TiGe (space group Cmcm, no. 63), (001) facet, 16.5 Å thick | GAM | average DOS within approximately ±0.2 eV of the Fermi level: 0.554 states/eV per atom
PtPd$_{3}$ (space group P$\bar{6}$m2, no. 187), (11$\bar{2}$0) facet, 6.8 Å thick | HSE | average DOS within approximately ±0.2 eV of the Fermi level: 1.098 states/eV per atom
FePt2, (10-10) film, about 15 Å thick, with Os for the outermost Fe | GGA-PBEsol | average DOS within approximately ±0.2 eV of the Fermi level: 0.938 states/eV per atom | spin polarization near the Fermi level: -10.76 % | max. atomic spin moment m$_{s}$: 3.145 μ_B
HfMnAu$_{4}$ (space group P4/mmm, no. 123), (101) facet, 9.6 Å thick | BLYP | average DOS within approximately ±0.2 eV of the Fermi level: 0.600 states/eV per atom | spin polarization near the Fermi level: -19.41 % | max. atomic spin moment m$_{s}$: 3.990 μ_B
WMo3ReS10 (space group Cm), sheet, 1 layer | HSE06+D3(BJ) | average DOS within approximately ±0.2 eV of the Fermi level: 0.079 states/eV per atom
ordered Ta$_{0.875}$Nb$_{0.125}$ (space group I4/mmm, no. 139), (100) facet, 11.6 Å thick | vdW-DF2 | average DOS within approximately ±0.2 eV of the Fermi level: 1.386 states/eV per atom
HfRuCoAl (space group F$\bar{4}$3m, no. 216), (110) facet, 8.6 Å thick | MS-PBEl | average DOS within approximately ±0.2 eV of the Fermi level: 0.552 states/eV per atom
barium disilicide (BaSi$_{2}$), (010)-oriented film, thickness ≈ 8 Å, La substituted for the outermost Ba | SCAN+rVV10 | average DOS within approximately ±0.2 eV of the Fermi level: 0.323 states/eV per atom
Sr$_{4}$Pt$_{2}$Au (space group R$\bar{3}$m, no. 166), (10$\bar{1}$1) facet, 8.8 Å thick | DFT-LDA | average DOS within approximately ±0.2 eV of the Fermi level: 0.723 states/eV per atom
Nb2WCN2 (space group P-6m2) | GGA-PBEsol | average DOS within approximately ±0.2 eV of the Fermi level: 0.282 states/eV per atom | arithmetic mean of the Voigt and Reuss shear moduli: 210.0 GPa | VRH-averaged elastic modulus E: 522.3 GPa | elastic modulus C$_{11}$: 596.4 GPa | elastic modulus C$_{12}$: 239.4 GPa | elastic modulus C$_{13}$: 161.1 GPa
VSnO$_{2}$ (space group R$\bar{3}$m, no. 166) | r²SCAN | average DOS within approximately ±0.2 eV of the Fermi level: 0.319 states/eV per atom | average Fermi velocity: 4.628 10⁵ m/s | spin polarization near the Fermi level: 71.24 % | max. atomic spin moment m$_{s}$: 1.660 μ_B
LaHfRh$_{2}$ (space group P4/mmm, no. 123), (110) facet, 9.2 Å thick | HSE | average DOS within approximately ±0.2 eV of the Fermi level: 0.572 states/eV per atom
LaNiGa$_{3}$ (space group I$\bar{4}$m2, no. 119) | GGA-PBEsol | average DOS within approximately ±0.2 eV of the Fermi level: 0.511 states/eV per atom
TaNbW2 (space group Fm-3m), (110) surface, 6.8 Å film | r²SCAN | average DOS within approximately ±0.2 eV of the Fermi level: 0.923 states/eV per atom
Fe$_{5}$CoNi$_{4}$, (110)-oriented film, film thickness ca. 8 Å, Miller indices {310} referred to the underlying tetragonal lattice | v2-sregTM | average DOS within approximately ±0.2 eV of the Fermi level: 0.832 states/eV per atom | spin polarization near the Fermi level: -59.30 % | max. atomic spin moment m$_{s}$: 2.999 μ_B
PuIn (space group P4/mmm, no. 123) | r²SCAN | average DOS within approximately ±0.2 eV of the Fermi level: 1.778 states/eV per atom | average Fermi velocity: 2.305 10⁵ m/s | spin polarization near the Fermi level: 74.91 % | max. atomic spin moment m$_{s}$: 5.372 μ_B